Relaxed structures from a DFT study of the reaction Ti(N(CH3)2)2Cl2* → Ti(N(CH3)2)2Cl* + Cl* on Al-terminated γ-TiAl(110) precovered with 7.3 Cl per nm²

They can include metastable forms and reference structures, such as a clean host or a free molecule. Learned potentials proposed many of the starting structures, and made any amorphous part.

A slab (Al48Cl10Ti36), relaxed in rev-vdW-DF2 with the first 48 atoms held:
94
Lattice="12.1905 0 0 -4.0635 11.2331 0 0 0 27.5" pbc="T T F"
Al 0 1.404 6
Al 4.064 1.404 6
Al 8.127 1.404 6
Al 0 4.212 6
Al 4.064 4.212 6
Al 8.127 4.212 6
Al 0 7.021 6
Al 4.064 7.021 6
Al 8.127 7.021 6
Al 0 9.829 6
Al 4.064 9.829 6
Al 8.127 9.829 6
Ti 2.032 0 7.404
Ti 6.095 0 7.404
Ti 10.159 0 7.404
Ti 2.032 2.808 7.404
Ti 6.095 2.808 7.404
Ti 10.159 2.808 7.404
Ti -2.032 5.617 7.404
Ti 2.032 5.617 7.404
Ti 6.095 5.617 7.404
Ti -2.032 8.425 7.404
Ti 2.032 8.425 7.404
Ti 6.095 8.425 7.404
Al 0 1.404 8.808
Al 4.064 1.404 8.808
Al 8.127 1.404 8.808
Al 0 4.212 8.808
Al 4.064 4.212 8.808
Al 8.127 4.212 8.808
Al 0 7.021 8.808
Al 4.064 7.021 8.808
Al 8.127 7.021 8.808
Al 0 9.829 8.808
Al 4.064 9.829 8.808
Al 8.127 9.829 8.808
Ti 2.032 0 10.212
Ti 6.095 0 10.212
Ti 10.159 0 10.212
Ti 2.032 2.808 10.212
Ti 6.095 2.808 10.212
Ti 10.159 2.808 10.212
Ti -2.032 5.617 10.212
Ti 2.032 5.617 10.212
Ti 6.095 5.617 10.212
Ti -2.032 8.425 10.212
Ti 2.032 8.425 10.212
Ti 6.095 8.425 10.212
Al 4.069 1.415 11.613
Al 4.08 4.246 11.617
Al 8.122 4.164 11.631
Al 0.013 6.966 11.603
Al 8.102 7.012 11.564
Al 4.084 7.065 11.637
Al -0.009 9.826 11.577
Al -0.004 1.407 11.699
Al 8.13 1.372 11.694
Al 0.005 4.208 11.702
Al 4.038 9.841 11.673
Al 8.12 9.856 11.654
Ti -2.064 8.321 12.861
Ti 2.108 -0.001 13.019
Ti 6.121 2.804 12.99
Ti 9.992 5.548 13.01
Ti 6.117 5.68 12.978
Ti 1.959 8.448 12.961
Ti 6.113 8.453 12.978
Ti 10.154 2.759 13.119
Ti 2.115 2.861 13.055
Ti 2.146 5.711 13.121
Ti 1.94 11.198 13.081
Ti 6.06 11.204 13.095
Al 4.193 4.184 14.331
Al -0.164 6.954 14.287
Al 4.079 1.425 14.35
Al 8.12 7.038 14.393
Al -0.099 9.793 14.408
Al 0.486 1.389 14.526
Al 0.403 4.25 14.498
Al -3.441 9.801 14.609
Al 7.228 4.295 14.929
Cl 2.68 7.267 15.026
Cl 5.37 9.589 15.037
Al 7.014 1.508 15.056
Cl 10.329 4.315 15.14
Al 5.1 6.678 15.146
Cl 10.438 1.281 15.202
Al 2.861 10.016 15.208
Cl -0.325 8.253 16.238
Cl 8.237 8.581 16.433
Cl 7.774 4.951 16.911
Cl 7.626 1.604 17.108
Cl 5.011 6.86 17.262
Cl 2.68 9.609 17.288
